DFT results

With transition-state theory on r2SCAN+rVV10, we obtain for the reaction SiHCl3 → SiHCl2* + Cl* (opening one of the surface's Si-Si bonds) on Si(100) (2×1) reconstructed surface with every dimer atom capped by one Cl (1.18 nm² slab cell, gas phase at 10 Pa) (remark: this method missed its lab check on sticking probabilities; a higher saddle may lie on the way; an unconfirmed saddle; the product can fall back, so it assumes a further step that takes 1 s; with estimated vibrations) a log10 of the site-normalised net rate (s⁻¹) at 150 °C, parallel reactions not considered of -37.7, a log10 of the site-normalised net rate (s⁻¹) at 250 °C, parallel reactions not considered of -31.3, a log10 of the site-normalised net rate (s⁻¹) at 350 °C, parallel reactions not considered of -28.4 and a log10 of the site-normalised net rate (s⁻¹) at 450 °C, parallel reactions not considered of -26.3.